Li2MgMnPd4 (R-3m), -2.4% biaxial strain in the (0001) plane by PBE → density of states within about 0.2 eV of the Fermi level 0.235 states/eV per atom, spin polarisation near the Fermi level -3.94 %, largest spin moment on one atom 3.985 μB
MoTaTe4 (P-6m2), +2% biaxial strain in the (0001) plane, other dimensions held by rev-vdW-DF2 → density of states within about 0.2 eV of the Fermi level 0.536 states/eV per atom, mean in-plane stress, positive in tension 2.752 GPa
BaFe2ZrO6 (P4/mmm) by PBE → density of states within about 0.2 eV of the Fermi level 0.522 states/eV per atom, spin polarisation near the Fermi level -62.12 %, largest spin moment on one atom 2.182 μB
CHfSiTa (R3m), under an applied pressure of 10 GPa by WC → density of states within about 0.2 eV of the Fermi level 0.627 states/eV per atom, mean Fermi velocity 4.134 10⁵ m/s